DFT results

Compound	Space group	Method	Volume per atom [Å³ per atom]
NaIF4	I4/mcm	r2SCAN meta-GGA	15.7
orthorhombic LiAgF4	Ibam	r2SCAN meta-GGA	12.0